{"formula": "cubic KNa3Br4", "sg": "Pm-3m, cubic", "xc": "GGA-PBE", "energy of mixing ΔE_mix (reference states: NaBr and KBr, both in space group Fm-3m) [meV per atom]": 33.64}